First-principles data

Task: estimate the MACE-MPA-0 (machine-learned potential) result for CsMnNiCl6 (P312, No. 149).
Answer: volume 31 Å3/atom

Q: What does HSE06 give for Fe5Pt4Co (P4/mmm)?
A: The theoretical bandgap energy is 0.0 eV.

Q: What does evGW@r2SCAN give for SnGeSSe (Pm, No. 6) (+1.5% shear strain between [100] and [001])?
A: The theoretical smallest valence-to-conduction band gap at the same k-point is 1.053 eV.

Task: estimate the HLE16 result for ScY2GaN4 (Cmmm, No. 65) (on the lattice of ScIn2GaN4).
Answer: hole effective mass mh* harmonically averaged over directions 0.456 mₑ

Task: estimate the mBEEF result for SrAsP (Pna21).
Answer: electron effective mass m* 0.85 mₑ

Task: estimate the PBEsol+SOC result for antiperovskite La3InO.
Answer: D(E) averaged from about 0.2 eV below to about 0.2 eV above EF 0.606 states/eV per atom

Q: What does r2SCAN+D3(BJ) give for C15H10O2 (P-1)?
A: The lowest zone-center optical phonon frequency (negative if imaginary) is 37.07 cm-1.

Task: estimate the HSE06 result for AgLiIn2Te4 (C2, No. 5).
Answer: theoretical bandgap energy 1.7 eV

Task: estimate the r2SCAN+D3(BJ) result for C6N12O16 (P21/c, No. 14) (at 2 GPa).
Answer: theoretical bandgap energy 2.9 eV

Q: What does MS0 give for PbTaO3 (Pm-3m, No. 221)?
A: The D(E) averaged from about 0.4 eV below to about 0.4 eV above EF is 0.392 states/eV per atom.

Q: What does HSE06+BSE give for cubic perovskite potassium niobium oxide (+3% uniaxial strain along [001])?
A: The 589 nm reflectivity is 20.94 % and the n(589 nm) is 2.688.
When unstrained KNbO3 (Amm2) is measured, the refractive index is 2.33 (at 633 nm).

Q: What does GGA-PBEsol give for ordered CoGa0.8Al0.2 (P4/mmm, No. 123)?
A: The bulk elastic modulus is 200 GPa.

Task: estimate the LDA+U result for CuCoRhF6 (P312, No. 149) (spins 120° spiral).
Answer: magnetization M 0.0 μB per atom

Task: estimate the LDA result for InSbSe2 (R-3m, No. 166).
Answer: shear modulus (VRH average) 23.88 GPa, modulus of elasticity (Hill average) 61.30 GPa, elastic constant C11 85.46 GPa, elastic constant C12 28.16 GPa, elastic constant C13 38.16 GPa and elastic constant C33 52.72 GPa

Q: What does HSE06 give for Y2SiWO8 (I-4, No. 82)?
A: The theoretical bandgap energy is 4.4 eV.

Task: estimate the PET-OMat-S (machine-learned potential) result for ZrSi2 (P6422).
Answer: bulk elastic modulus 120 GPa